Simulation summary

Calculations on CSi7 [P-4m2] with DFT (PBEsol) yield an elastic Debye temperature θD of 655.1 K.
With r2SCAN meta-GGA, we obtain for CdSrSi [P-6m2, #187] an elastic Debye temperature θD of 282.9 K.
Calculations on HgCdSe2 [P-4m2, #115] with PET-OMAD-S (machine-learned potential) yield an elastic Debye temperature θD of 160.9 K.
Calculations on Al2RuNi [P4/mmm, #123] with DFT (PBEsol) yield an elastic Debye temperature θD of 558.2 K.
With DFT (PBEsol), we obtain for Sn2TeSe [P4/mmm, #123] an elastic Debye temperature θD of 226.7 K.
Calculations on AlB2-type tantalum diboride [P6/mmm, #191] (at 3 GPa) with DFT (PBEsol) yield an elastic Debye temperature θD of 669.0 K. In experiments on TaB2 (P6/mmm) at ambient pressure, the Debye temperature is 545 K.
Calculations on KSnP [P63mc] with DFT-LDA yield an elastic Debye temperature θD of 263.9 K.
With DFT (PBEsol), we obtain for NaSbN2 [R-3m, #166] an elastic Debye temperature θD of 511.1 K.